a dielectric-dependent hybrid+SOC run on K0.5Na0.5NbO3/LaScO3 on K0.5Na0.5NbO3(001) (remark: this method failed a lab check: barrier for electrons) finished: E_c(LaScO3) - E_c(K0.5Na0.5NbO3) = 3.186 eV
r2SCAN+rVV10 with HSE06 band edges run on BaMg2Bi2(0001) [P-3m1] covered by ZnTe(110) [F-43m] finished: E_v(ZnTe) - E_v(BaMg2Bi2) = -0.94 eV, E_c(ZnTe) - E_c(BaMg2Bi2) = 0.53 eV
r2SCAN+rVV10 with HSE06 band edges run on Ru(0001) [P6_3/mmc]/BaTiO3(010) [Amm2] stack (remark: this method failed a lab check: a barrier's change between two metals on one substrate) finished: n-type Schottky barrier height = 0.19 eV, p-type Schottky barrier height = 3.33 eV
r2SCAN+rVV10 with HSE06 band edges run on InN(11-20) [P6_3mc] covered by InGaO3(11-20) [P6_3/mmc] finished: E_v(InGaO3) - E_v(InN) = -1.38 eV, E_c(InGaO3) - E_c(InN) = 1.23 eV